Calculated properties

Compound & Space group & System & Method & Remark & Result \\
\hline
BiN$_2$F$_5$ & Immm, no. 71 & [010], [100] shear strain component = +2.4% & r2SCAN+D3(BJ) & - & strain-induced change in total energy 0.200 meV per atom; shear component of the stress tensor 0.160 GPa \\
Ga$_4$AlP$_4$As & Imm2, no. 44 & (010) biaxial strain, ε = -0.8% & GFN1-xTB (tight binding) & - & strain-induced change in total energy 1.230 meV per atom; avg. in-plane stress (+ = tension) -1.108 GPa \\
HZnOF & Pnma & +1.5% shear strain between [100] and [010] & optPBE-vdW & - & strain-induced change in total energy 0.199 meV per atom; shear component of the stress tensor 0.428 GPa \\
Hf4IrAu & P4/mmm & +3% uniaxial strain along [001] & r2SCAN-L & doubtful & strain-induced change in total energy 5.459 meV per atom \\
SrGeF$_6$ & Fm$\bar{3}$m, no. 225 & (111) biaxial strain, ε = -1.2% & DFT-r2SCAN & - & strain-induced change in total energy 0.574 meV per atom; avg. in-plane stress (+ = tension) -0.409 GPa \\
wurtzite CdSe & - & (10$\bar{1}$0) biaxial strain, ε = -1% & DFT-r2SCAN & - & strain-induced change in total energy 1.223 meV per atom; avg. in-plane stress (+ = tension) -0.681 GPa \\
K3ZnF6 & P-1 & +1.5% biaxial strain in the (001) plane & DFT-r2SCAN & - & strain-induced change in total energy 0.529 meV per atom; avg. in-plane stress (+ = tension) 0.334 GPa \\
TlHF2 & R-3m & +0.5% uniaxial strain along [0001] & DFT-r2SCAN & - & strain-induced change in total energy 0.026 meV per atom; σ (uniaxial, tension positive) 0.072 GPa \\